Q: What does r²SCAN+rVV10 give for CdBeS2 in I-42d?
A: The magnetic moment per atom is 0.00 Bohr magnetons per atom.

Q: What does r²SCAN+rVV10 give for Cs2Sb4S7 in C2/c?
A: The magnetic moment per atom is 0.00 Bohr magnetons per atom.

Q: What does r²SCAN+D4 give for α-HIO3?
A: The magnetic moment per atom is 0.00 Bohr magnetons per atom.

Q: What does DFT (r2SCAN) give for FeCo2Sn3 in Pmma?
A: The magnetic moment per atom is 0.00 Bohr magnetons per atom.

Task: estimate the DFT (r2SCAN) result for La3SiN4F in Pnma.
Answer: magnetic moment per atom 0.00 Bohr magnetons per atom

Q: What does r²SCAN+rVV10 give for diamond-cubic Ge?
A: The magnetic moment per atom is 0.00 Bohr magnetons per atom.

Q: What does DFT (r2SCAN) give for LiTiO2 in I41/amd?
A: The magnetic moment per atom is 0.00 Bohr magnetons per atom.

Task: estimate the DFT (r2SCAN) result for MgCuAs in F-43m.
Answer: magnetic moment per atom 0.00 Bohr magnetons per atom